First-principles data

Compound  Space group  Method  K_0 [GPa]
Zr3SeS5  Pmn21, #31  r2SCAN+rVV10  44
CoTiTe  F-43m, #216  LDA  159
half-Heusler ScNiSb  -  r2SCAN  113
SiB2O5  C2221, #20  r2SCAN  22
Cu2ZnSiTe2S2  C2  r2SCAN  69
CaPt3O6  Immm, #71  r2SCAN  209
Ba4Bi2Te  I-42d, #122  r2SCAN+rVV10  29
CuCo2AuO4  P-6m2, #187  r2SCAN+U  208